Computed values

Crystal	Case	Method	Remark	non-dissociative adsorption energy (negative if bound) [eV]
clean Ru(0001)	tetrakis(dimethylamido)titanium adsorbed on a full inhibitor layer of butanethiol (bound by BuSH → C4H9S* + ½ H2; 5.7 per nm²), A = 1.57 nm² per cell	rev-vdW-DF2//r²SCAN+rVV10	not checked against measurements	-0.52
amorphous Si3N4 with 4.3 NH2 and 4.3 NH per nm²	MoCl5 adsorbed on a full inhibitor layer of acetylacetone (enol) (bound by Hacac + NH2* → C5H7O2* + NH3; 3.4 per nm²), 1.16 nm² cell	optB88-vdW//r²SCAN+rVV10	not checked against measurements; one patch of a glass that a learned potential made; the slab has a lower form	-1.54
clean Cu(111)	tetraisopropoxohafnium adsorbed on a full inhibitor layer of butanethiol (bound by BuSH → C4H9S* + ½ H2; 6.1 per nm²), A = 1.48 nm² per cell	optB88-vdW//r²SCAN+rVV10	not checked against measurements	-1.02
amorphous HfO$_2$ surface with an OH density of 6.7 nm⁻²	dichlorobis(cyclopentadienyl)hafnium adsorbed on a full inhibitor layer of acetic acid (bound by AcOH + OH* → C2H3O2* + H2O; 6.7 per nm²), A = 1.19 nm² per cell	r²SCAN+rVV10	not checked against measurements; one patch of a glass that a learned potential made	-0.92